DFT results

BaCa$_{4}$Ag$_{5}$ in P4/mmm | r²SCAN (remark: metallic, and in good metals electrons carry most of the heat) | ratio of bulk to shear moduli (K/G) 2.34 | speed of sound (longitudinal) 3.32 km s⁻¹ | v$_{t}$ 1.73 km s⁻¹ | Debye sound velocity v$_{D}$ 1.94 km s⁻¹ | Debye temperature (Θ$_{D}$) 193 K | minimum lattice thermal conductivity κ$_{min}$ 0.42 W/(m K)
Rb$_{2}$TcI$_{4}$Br$_{2}$ in C2/m | r²SCAN+rVV10 | ratio of bulk to shear moduli (K/G) 2.21 | speed of sound (longitudinal) 2.28 km s⁻¹ | v$_{t}$ 1.21 km s⁻¹ | Debye sound velocity v$_{D}$ 1.36 km s⁻¹ | Debye temperature (Θ$_{D}$) 121 K | minimum lattice thermal conductivity κ$_{min}$ 0.24 W/(m K)